First-principles data

Q: What does LAK on r2SCAN geometries give for a Zn atom (bonded to 4 O; to 5 O without the defect; 2.86 Å from the defect) at interstitial H (charge -1; as H on metal; nearest metals Ga at 1.6 Å, Zn at 1.8 Å, Zn at 2.9 Å, Ga at 3.1 Å and Zn at 3.5 Å) in non-crystalline InGaZnO₄ (remark: such values missed their lab check; a learned potential made the glass; usually not the lowest form at this charge; includes a lasting rearrangement of the glass)?
A: The ⁶⁷Zn NQCC (C_Q) is -16.2 MHz.